| Formula | Method | Interface energy [J/m²] |
|---|---|---|
| PdPb₂/4H-SiC (0001) interface | r²SCAN | 1.50 |
| Ni/AlGaN₂ (000-1) interface | r²SCAN | 2.32 |
| Sc3RuC4 on SiGe(001) | r²SCAN | 0.12 |
| ScGa/SiGe (110) interface | r²SCAN | -0.14 |
| HfGe₂/3C-SiC (001) interface | r²SCAN | 1.94 |
| PtGa₂/GaN (000-1) interface | r²SCAN | 1.48 |
| C₄₉-TiSi₂/InAs (110) interface | r²SCAN | 0.67 |
| VP/AlGaN₂ (000-1) interface | r²SCAN | 1.50 |
| AuAl2 on ZnTe(001) | r²SCAN | 0.82 |
| CaSi/Si (111) interface, with segregated Se | r²SCAN | -0.16 |
| Pd on 4H-SiC(000-1) | r²SCAN | -0.43 |
| Ta₂AlC/AlGaN₂ (000-1) interface | r²SCAN | -1.82 |